Computed values

crystal  symmetry  method  mean electron effective mass [m_e]
monoclinic O8 Pr1 Rb1 W2  C2/c  r²SCAN  4.30
monoclinic C12H6N18ORb2  C2/c  r2SCAN+rVV10  17.00
BiNbO4  P-1  r²SCAN  1.70
Rb4P3  Cmcm  r2SCAN+rVV10  1.20